Simulation summary

Be2Co4GaGe (beryllium cobalt gallium germanide) (space group R-3m), (11-20)-oriented surface, 3.8 Å film / DFT-PBEsol / WF: 4.93 eV
2H-NbS2 (space group P63/mmc), sheet, 2 layers / PBE+D3(BJ) / WF: 6.08 eV
molybdenum(IV) sulfide, point defect Fe(Mo) in a sheet, 14.3% Fe / DFT (LDA) / WF: 4.98 eV
tantalum(IV) sulfide, nanosheet / DFT-PBEsol / WF: 5.97 eV
IrPtSi2 (iridium platinum silicide) (space group P21/m), (010)-oriented surface, 7.1 Å film / DFT (LDA) / WF: 4.96 eV
ScN, (110) film, about 10 Å thick, with Zr for the outermost Sc / DFT-PBEsol / WF: 2.93 eV
MnP-type nickel monogermanide(010) slab, 7.0 Å film / DFT (LDA) / WF: 4.59 eV
HfTaTe4 (hafnium tantalum telluride) (space group P2/m), nanosheet, 2 layers / r²SCAN+rVV10 / WF: 4.60 eV
TaVN (tantalum vanadium nitride) (space group P4/nmm), (100)-oriented surface, 7.6 Å film / DFT-PBEsol / WF: 3.93 eV
LaRhSi3 (space group I4mm), (100) surface, 4.3 Å film / DFT-PBE / WF: 4.08 eV
intermetallic Ni2AlBi(100) slab (space group Pmn21), 5.9 Å film / DFT-PBE / WF: 4.36 eV
ordered RuGe0.5Si0.5(001) slab (space group P21), 14.5 Å film / AM05 / WF: 4.53 eV
SnO, As substituting for O in a sheet, 25% As / DFT-PBEsol (remark: doubtful) / WF: 3.82 eV
GaAl3, (100) film, about 13 Å thick ({211} on the underlying cubic axes), with Si for the outermost Ga / DFT-PBEsol / WF: 4.70 eV
ordered Hf0.5Zr0.5SeTe (space group Pm), nanosheet, 1 layer / PBE+D3(BJ) (remark: doubtful) / WF: 4.80 eV
NiHgAl4 (space group R-3m), (11-20) surface, 4.1 Å film / DFT-PBEsol / WF: 4.34 eV
Ni2InSb (space group Pmn21), (010) surface, 12.2 Å film / DFT-PBEsol / WF: 4.15 eV
B20 RuGe(001) slab (space group P213), 7.2 Å film / WC / WF: 4.75 eV
ZrVWC2 (zirconium vanadium tungsten carbide) (space group R3m), (11-20)-oriented surface, 4.6 Å film / DFT-r2SCAN / WF: 3.44 eV
MgSi (magnesium silicide) (space group P-1), (010)-oriented surface, 11.5 Å film / BLYP / WF: 2.91 eV
BAs, Ge substituting for As in a sheet, 1 in 16 / DFT-HSE06 (remark: doubtful: the run may have ended in a false, metastable or unconverged electronic or spin state) / WF: 4.97 eV
delta′-dititanium nitride(110) slab, 5.8 Å film / DFT-PBE / WF: 3.25 eV
TiPtSe3Te (space group Cm), nanosheet, 4 layers / rev-vdW-DF2 (remark: doubtful) / WF: 4.64 eV
ε-elemental iron(0001) slab, 3.8 Å film / DFT-PBEsol (remark: doubtful) / WF: 5.18 eV [experiment: Fe (Im-3m): work function 4.81 eV]